{"compound": "Pt5W", "space_group": "R32", "system": "neutral W-site vacancy, 24-atom cell", "method": "SOGGA", "electronic density of states near the Fermi level (within about 0.4 eV) [states/eV per atom]": 0.897}
{"compound": "SnScSr", "system": "(100)-oriented film, about 7 Å thick (on the ordered crystal's own axes), with Zr for the outermost Sc", "method": "DFT (PBEsol)", "average distance from each atom to its closest neighbor [Å]": 3.087, "vertical height h between the lowest and highest atoms [Å]": 4.940, "distance from a substituent to the closest unsubstituted atom of the slab [Å]": 2.872}
{"compound": "Cu2YAs2", "space_group": "P-3m1", "system": "neutral Y-site vacancy, 30-atom cell", "method": "rev-vdW-DF2", "electronic density of states near the Fermi level (within about 0.4 eV) [states/eV per atom]": 0.519}
{"compound": "Zn2Ag5Mg", "space_group": "I4/mcm", "system": "neutral Zn antisite on the Mg site, 32-atom cell", "method": "DFT (r2SCAN)", "electronic density of states near the Fermi level (within about 0.4 eV) [states/eV per atom]": 0.259}
{"compound": "LuCo3B2", "space_group": "P6/mmm", "system": "Sc substituting for Lu, 1 in 6", "method": "DFT (r2SCAN)", "electronic density of states near the Fermi level (within about 0.4 eV) [states/eV per atom]": 0.558}
{"compound": "TaNbN2", "space_group": "P-62m", "method": "DFT (PBEsol)", "remark": "without LO-TO splitting", "highest Γ-point phonon frequency [cm-1]": 620}
{"compound": "CdCa2I6", "space_group": "P-31m", "system": "two-dimensional crystal, 1 layer", "method": "rVV10", "valence band maximum below the vacuum level [eV]": 6.7}
{"compound": "ZrNH", "space_group": "F-43m", "system": "(110) surface, 8.8 Å film", "method": "hybrid DFT (HSE06)", "valence band maximum below the vacuum level [eV]": 4.9}
{"compound": "PtV2Ta", "space_group": "Ama2", "method": "DFT (PBEsol)", "mean interatomic distance between tantalum and its 14 nearest neighbouring atoms [Å]": 2.858}
{"compound": "ZnBa2AsSb", "space_group": "P2_1/m", "system": "(100) facet, 14.9 Å film", "method": "DFT (r2SCAN)", "surface energy per unit area [J/m^2]": 0.3}
{"compound": "CuNb2Si2", "space_group": "Immm", "system": "(100) facet, 12.8 Å film", "method": "BEEF-vdW", "remark": "doubtful: it includes the strain energy of another functional's geometry", "surface energy per unit area [J/m^2]": 2.4}
{"compound": "BiBaO3", "space_group": "R3", "system": "neutral Ba-site vacancy (site 2 of 2), 30-atom cell, from the pure elements", "method": "PBEsol+D3(BJ)", "remark": "doubtful: it includes the strain energy of another functional's geometry", "energy of formation [eV]": 7.3}
{"compound": "Al3RuNb2", "space_group": "P6_3/mmc", "method": "DFT (PBEsol)", "cell volume per atom [Å³ per atom]": 15}
{"compound": "WVAsP", "space_group": "Pmn2_1", "system": "(010) facet, 5.7 Å film", "method": "DFT (r2SCAN)", "average distance from each atom to its closest neighbor [Å]": 2.450, "extent of the slab's atomic coordinates along the surface normal [Å]": 4.879, "shortest interatomic distance [Å]": 2.348}
{"compound": "chalcopyrite ZnSiAs2", "space_group": "I-42d", "system": "In substituting for Zn, 1 in 8", "method": "DFT (PBEsol)", "energy of substitution [eV]": 1.1}
{"compound": "MgZnMo2O8", "space_group": "P2", "method": "DFT (PBEsol)", "cell volume per atom [Å³ per atom]": 11}
{"compound": "SnGa2Co2", "space_group": "P-3m1", "system": "(0001) facet, 9.7 Å film", "method": "DFT (LDA)", "vacuum work function [eV]": 4.9}
{"compound": "Sn3InPt2Sr2", "space_group": "Cm", "method": "DFT (r2SCAN)", "electronic density of states near the Fermi level (within about 0.2 eV) [states/eV per atom]": 0.361}
{"compound": "B4P2AsSb", "space_group": "Cm", "system": "(010) surface, 6.7 Å film", "method": "DFT (PBEsol)", "valence band maximum below the vacuum level [eV]": 5.4}
{"compound": "2H-WTe2", "system": "two-dimensional crystal, 1 layer", "method": "PBE0@PBE", "CBM depth below vacuum [eV]": 3.0}
{"compound": "Co4WTi5", "space_group": "P4/mmm", "system": "(110) facet, 6.4 Å film", "method": "DFT (r2SCAN)", "vacuum work function [eV]": 4.4}
{"compound": "Ta6NbN7", "space_group": "Pm", "method": "DFT (PBEsol)", "electronic density of states near the Fermi level (within about 0.4 eV) [states/eV per atom]": 0.075}
{"compound": "BaMg2As2", "space_group": "I4/mmm", "system": "(100) surface, 4.3 Å film", "method": "hybrid DFT (HSE06)", "surface energy per unit area [J/m^2]": 0.6}
{"compound": "GaZn3Sr4", "space_group": "Pmm2", "system": "neutral Sr-site vacancy (next to 2 Ga and 5 Zn), 32-atom cell, from the pure elements", "method": "rev-vdW-DF2", "remark": "doubtful: it includes the strain energy of another functional's geometry", "energy of formation [eV]": 1.8}